[WC] TaAs2 (I4/mmm): computed band gap = 0.00 eV